First-principles data

Calculations on ScZrRuFe intermetallic [#216] (-1.5% (001) biaxial strain) with MN12-L yield a density of states within about 0.2 eV of the Fermi energy of 0.415 states/eV per atom and a ⟨vF⟩ of 6.531 10⁵ m/s.
Calculations on Pb5Se4Te [#166] (at 6 GPa) with r²SCAN yield a theoretical energy gap of 0.42 eV.
Calculations on NbV3Ni4 intermetallic [#107] with LDA (remark: doubtful: it includes the strain energy of another functional's geometry) yield an energy relative to the composition-weighted average of NbNi and VNi in their P4/nmm forms of 25.20 meV per atom.
Calculations on Ba2SrIn2O6 [C2/m] with r²SCANh yield a theoretical smallest valence-to-conduction band gap at the same k-point of 2.925 eV.
Calculations on orthorhombic indium monosulfide with PBEsol yield a K0 of 33 GPa.
Calculations on In6SbAs5 [#8] with r²SCAN+rVV10 yield a density of states within about 0.4 eV of the Fermi energy of 0.060 states/eV per atom.
With SCAN, we obtain for NiGeSb [#166] a density of states within about 0.2 eV of the Fermi energy of 0.310 states/eV per atom.
With r²SCAN, we obtain for BaAl2Te2Se2 [#30] an εs of 9.3.
Calculations on Ti5Ga [Cmmm] (+1% uniaxial strain along [001]) with r²SCAN (remark: without LO-TO splitting) yield an ω_max(Γ) of 263 1/cm.
Calculations on YCr2GeSi [#107] with PET-OMat-S (machine-learned potential) (remark: not the ground state; without LO-TO splitting) yield an ω_max(Γ) of 391 1/cm.
With PET-OMat-S (machine-learned potential), we obtain for Hg2Zn3S2Te3 [#160] (+0.5% (10-10) biaxial strain) a lowest q = 0 optical phonon frequency ν_opt (minus sign if imaginary) of 18.63 1/cm.
Calculations on CuSc3P2Te2 [#115] with r²SCAN (remark: without LO-TO splitting) yield an ω_max(Γ) of 377 1/cm.
With HISS+SOC, we obtain for BeCd3Te4 (beryllium cadmium telluride) [#121] a theoretical energy gap of 2.02 eV.
Calculations on AgInGeO4 [I-4] with PBEsol yield a lowest q = 0 optical phonon frequency ν_opt (minus sign if imaginary) of 44.42 1/cm.
With PBEsol, we obtain for Cd2Hg2SSe3 [P3m1] a volume per atom of 27.8 A^3/atom.
With r²SCAN, we obtain for MgTiCu2Ga2 intermetallic [#164] a formation energy from the elements of -0.32 eV/atom.
Calculations on CdHgS2 (cadmium mercury sulfide) [#160] with PBEsol yield a volume per atom of 25.0 A^3/atom.
Calculations on Sc4Pd4AgAu3 intermetallic [#44] with PBEsol yield a volume per atom of 17.1 A^3/atom.
Calculations on SnCl3 (tin chloride) [#12] (at 2 GPa) with HSEsol (remark: doubtful: the cells may differ in a second way, such as a distortion that only some of them made, so their differences needn't come from the stated change) yield a theoretical smallest valence-to-conduction band gap at the same k-point of 3.451 eV.
Calculations on Mg2ScGe (magnesium scandium germanide) [#123] with PET-OMat-S (machine-learned potential) (remark: without LO-TO splitting) yield an ω_max(Γ) of 300 1/cm.
With r²SCAN, we obtain for MnCo3Ga4 [P4/mmm] (remark: doubtful) a formation energy from the elements of -0.18 eV/atom.
Calculations on Co4AlIn2Ge [Pmmm] (+1.5% biaxial strain in the (001) plane) with CHGNet 0.3.0 (machine-learned potential) yield an energy difference ΔE with respect to the unstrained lattice of 3.696 meV per atom and a mean in-plane stress (negative in compression) of 2.994 GPa.
Calculations on In3Al2P2As3 [#44] with PBEsol yield a K0 of 67 GPa.
With r²SCAN, we obtain for Ga5P4As [#44] (in the Al5P4As lattice) a mean nearest-neighbour distance of 2.375 Å and an avg. NN distance at the Ga site (4 neighbors) of 2.387 Å.